First-principles data

At the rVV10 level, CaAgSeBr (R-3m, no. 166) shows an elastic constant C13 of 19.56 GPa, an elastic constant C33 of 35.45 GPa, an elastic constant C44 of 12.60 GPa and a Poisson's ratio (Hill average) of 0.304.
According to LDA+SOC, LiIn2AsTe2 (I-4m2, no. 119) has an elastic constant C13 of 28.11 GPa, an elastic constant C33 of 45.64 GPa, an elastic constant C44 of 14.15 GPa, a Poisson's ratio (Hill average) of 0.327, a longitudinal speed of sound in a polycrystal of 3.254 km/s and a transverse speed of sound in a polycrystal of 1.651 km/s.
At the PBEsol level, D022 TaPt3 shows an elastic constant C13 of 233.6 GPa, an elastic constant C33 of 420.5 GPa, an elastic constant C44 of 157.7 GPa, a Drude plasma energy (mean over directions) of 4.570 eV, a Drude plasma energy (in the basal plane) of 4.277 eV and a Drude plasma energy (along c) of 5.106 eV.
According to vdW-DF3-opt1, Sr2PtH4 (I4/mmm, no. 139) has an elastic constant C13 of 27.91 GPa, an elastic constant C33 of 90.31 GPa, an elastic constant C44 of 21.37 GPa, a Poisson's ratio (Hill average) of 0.267, a longitudinal speed of sound in a polycrystal of 3.664 km/s and a transverse speed of sound in a polycrystal of 2.065 km/s.
According to PBEsol, Sc2GaAl2N5 (I-4m2, no. 119) has an elastic constant C13 of 144.1 GPa, an elastic constant C33 of 227.3 GPa, an elastic constant C44 of 69.11 GPa, a Poisson's ratio (Hill average) of 0.340, a longitudinal speed of sound in a polycrystal of 8.078 km/s and a transverse speed of sound in a polycrystal of 3.981 km/s.
According to SOGGA, CsMgH2F (P4/mmm, no. 123) has an elastic constant C13 of 30.16 GPa, an elastic constant C33 of 97.31 GPa, an elastic constant C44 of 45.99 GPa, a Poisson's ratio (Hill average) of 0.193, a longitudinal speed of sound in a polycrystal of 4.747 km/s and a transverse speed of sound in a polycrystal of 2.926 km/s.
At the PBEsol level, KHf2N3 (P-3m1, no. 164) shows an elastic constant C13 of 43.35 GPa, an elastic constant C33 of 253.8 GPa, an elastic constant C44 of 52.85 GPa, a Poisson's ratio (Hill average) of 0.246, a longitudinal speed of sound in a polycrystal of 5.434 km/s and a transverse speed of sound in a polycrystal of 3.154 km/s.
According to PBEsol, Sb3O4Br (P4/mmm, no. 123) has an elastic constant C13 of 37.23 GPa, an elastic constant C33 of 85.09 GPa, an elastic constant C44 of 31.95 GPa, a median energy of the optical transitions of 5.019 eV, a Poisson's ratio (Hill average) of 0.268 and a longitudinal speed of sound in a polycrystal of 4.507 km/s.
According to r2SCAN, Fe3Al2Si (P-3m1, no. 164) has an elastic constant C13 of 70.30 GPa, an elastic constant C33 of 388.4 GPa, an elastic constant C44 of 80.79 GPa, a largest spin moment on one atom of 0.734 μB, a Poisson's ratio (Hill average) of 0.249 and a longitudinal speed of sound in a polycrystal of 7.031 km/s.
According to PBEsol, HgZn3S3Se (R3m, no. 160) has an elastic constant C13 of 45.81 GPa, an elastic constant C33 of 128.8 GPa, an elastic constant C44 of 23.32 GPa, a Poisson's ratio (Hill average) of 0.330, a longitudinal speed of sound in a polycrystal of 4.340 km/s and a transverse speed of sound in a polycrystal of 2.185 km/s.
At the vdW-DF3-opt1 level, CsNaTe (P-6m2, no. 187) shows an elastic constant C13 of 6.14 GPa, an elastic constant C33 of 21.22 GPa, an elastic constant C44 of 6.74 GPa, a Poisson's ratio (Hill average) of 0.271, a longitudinal speed of sound in a polycrystal of 2.650 km/s and a transverse speed of sound in a polycrystal of 1.485 km/s.
According to PBEsol, ordered IrGa0.5Al0.5 (P4/mmm, no. 123) has an elastic constant C13 of 224.1 GPa, an elastic constant C33 of 297.1 GPa, an elastic constant C44 of 105.4 GPa, a Poisson's ratio (Hill average) of 0.377, a longitudinal speed of sound in a polycrystal of 4.792 km/s and a transverse speed of sound in a polycrystal of 2.132 km/s.